First-principles data

r2SCAN meta-GGA gives tetragonal Zr₂Pt₉In in P4/mmm an imaginary part of the dielectric constant due to interband transitions at 0.5 eV of 28, an imaginary part of the dielectric constant due to interband transitions at 0.75 eV of 29, an imaginary part of the dielectric constant due to interband transitions at 1 eV of 22, an imaginary part of the dielectric constant due to interband transitions at 1.25 eV of 25, an imaginary part of the dielectric constant due to interband transitions at 1.5 eV of 32 and an imaginary part of the dielectric constant due to interband transitions at 2 eV of 38.

r2SCAN meta-GGA predicts that orthorhombic ScPtP in Pnma has an imaginary part of the dielectric constant due to interband transitions at 0.5 eV of 21, an imaginary part of the dielectric constant due to interband transitions at 0.75 eV of 17, an imaginary part of the dielectric constant due to interband transitions at 1 eV of 14, an imaginary part of the dielectric constant due to interband transitions at 1.25 eV of 14, an imaginary part of the dielectric constant due to interband transitions at 1.5 eV of 17 and an imaginary part of the dielectric constant due to interband transitions at 2 eV of 21.